Si, S-Pt pair (SSi–PtSi), charge +1, spin 1/2, about C1 symmetry, nucleus: Si with 4 Si at 2.35 to 2.37 Å, 5.97 Å from the atom with the most spin by PBEsol on HSE06 geometries -> local spin population from Voronoi analysis 0.019 electrons
gas-phase ion-pair formation e⁻ + TaCl3(OiPr)2 → TaCl3(OiPr)⁻ + OiPr⁺ (rearranged) + e⁻ by r2SCAN-D4//ωB97X-D3(BJ) (remark: not checked against measurements) -> reaction threshold energy from thermochemistry at 0 K 8.59 eV